Task: estimate the RPBE on r2SCAN+rVV10 geometries result for a shorted metal-ferroelectric-metal structure of Pca2_1 Hf$_{0.5}$Zr$_{0.5}$O$_2$(111) with Ru(0001) as top and bottom electrodes (6 cation planes thick, ordered alloy, hcp Ru strained to fit the film, abrupt single-domain model, polarization counted from cubic fluorite, polarized from bottom to top, with one added H atom just above cation plane 1 from the bottom (by its place in the cubic fluorite), one per 45 Å², neutral cell) (remark: not checked against measurements).
Answer: formation energy of the added H (relative to H2 at 0 K, uncorrected) 0.72 eV